Computed values

compound & space group & system & theory & remark & result \\
\hline
orthorhombic GeSe & - & - & rVV10 & - & lowest zone-center optical phonon frequency (negative if imaginary) 23.58 cm^-1 \\
Sc$_2$InYN$_4$ & C2/m, monoclinic & - & r2SCAN meta-GGA & without LO-TO splitting & top zone-centre optical mode 609 cm^-1 \\
Fe$_2$PtPd & P4/mmm, tetragonal & ε$_{biax}$ = +1.6% in the (001) plane & r2SCAN meta-GGA & - & electronic density of states near the Fermi level (within about 0.2 eV) 0.649 states/eV per atom; Fermi velocity averaged over the Fermi surface 4.404 10⁵ m/s; spin polarization near the Fermi level -65.09 %; highest spin moment of any atom 3.312 μB; elastic strain energy 6.289 meV atom⁻¹; average in-plane stress (tensile positive) 4.338 GPa \\
CaNiAgSi$_2$ & F222, orthorhombic & - & LDA (VWN) & - & electronic density of states near the Fermi level (within about 0.4 eV) 0.526 states/eV per atom \\
LaZn3In & I4mm & - & optB88-vdW & - & bulk modulus B$_0$ 70 GPa \\
Ag4Al & Immm & - & LDA (VWN) & - & electronic density of states near the Fermi level (within about 0.2 eV) 0.253 states/eV per atom \\
SrCdF$_4$ & Cmc2$_1$, orthorhombic & - & WC & doubtful: it relaxed to a cell whose proportions differ from the given one's by over 8% & atomic volume 14.8 Å³ per atom \\
In3Ga2Al2P7 & I-4m2 & - & PET-OMAD-S (machine-learned potential) & - & Voigt–Reuss–Hill shear modulus 36.11 GPa; E$_{Hill}$ 93.07 GPa; elastic stiffness c11 130.8 GPa; elastic stiffness c12 32.62 GPa; elastic stiffness c13 56.91 GPa; elastic stiffness c33 106.1 GPa \\